1. ordered Cd<sub>0.5</sub>Zn<sub>0.5</sub>Se(11-20) surface (No. 160), 6.3 Å film: revPBE+D3(BJ) electron affinity 3.76 eV
2. Si-III(001) surface, 10.0 Å film, hydrogen-capped: r²SCAN surface energy γ relative to the bulk crystal and gas-phase H<sub>2</sub> 0.029 J m-2